Computed values

MoO2Cl2(thf) → MoOCl2(thf) + O in the gas phase, thf: tetrahydrofuran / r2SCAN-D4//ωB97X-D3(BJ) (remark: not checked against measurements; a ground state's spin is unsure) / bond dissociation energy D_0: 5.96 eV